crystal, space group, method, remark, isotropic aggregate V_S [km/s], θ_D^el [K]
hexagonal VWN₂, No. 189, PBEsol, -, 4.620, 725.8
rhombohedral CrCu₃Te₃Se, No. 160, MACE-MPA-0 (machine-learned potential), -, 1.576, 176.2
monoclinic Ca₂AlGaO₅, No. 8, SevenNet-l3i5 (machine-learned potential), -, 3.912, 564.6
monoclinic rubidium germyl, No. 11, LDA, -, 1.617, 210.8
orthorhombic Sr₄SiGeO₈, No. 22, HSE06, -, 2.756, 368.1
tetragonal RhAg₅, No. 123, PBEsol, -, 1.966, 261.1
Cr7Ir, I4/mmm, PBEsol, doubtful, 3.538, 518.3
tetragonal Sr₃CaAu₂Sb₂, No. 115, PET-OMAD-S (machine-learned potential), -, 1.859, 202.4
triclinic Te₅Se, No. 1, PBEsol, -, 1.839, 194.2
orthorhombic LiAgSe, No. 67, PBEsol, -, 1.129, 137.9
orthorhombic LaScPt₂, No. 38, HSE06, -, 1.728, 206.6
monoclinic Li₂InYSe₄, No. 10, PBEsol, -, 2.342, 277.3
tetragonal SrPbSe₂, No. 123, PBEsol, -, 2.050, 221.0
orthorhombic BaSrFe₄P₄, No. 65, PET-OMAD-S (machine-learned potential), -, 3.182, 411.7
monoclinic lead metaantimonate, No. 12, PBEsol, -, 2.509, 336.1
monoclinic CdZn₃S₂Se₂, No. 6, PBEsol, -, 2.273, 270.5